Computed values

## Al4MgZnO8 in F-43m, No. 216, biaxially strained by +1% in the (111) plane
PBE results
calculated E_gap: 4.1 eV

## HoNiP in I41md, No. 109
PBE results
length of lattice vector a: 3.866 Å
c-axis length: 40.31 Å